DFT results

Compound, Symmetry, Theory, Result
CaGd₂O₄, "Fd-3m, no. 227", r2SCAN, density 6.03 g/cm³; energy above competing phases 78 meV/atom; cohesive energy 6.57 eV/atom
NiPtGe2, P21/m, r2SCAN, density 11.11 g/cm³; energy above competing phases -11 meV/atom; cohesive energy 4.90 eV/atom; states at Fermi level 0.38 per eV per atom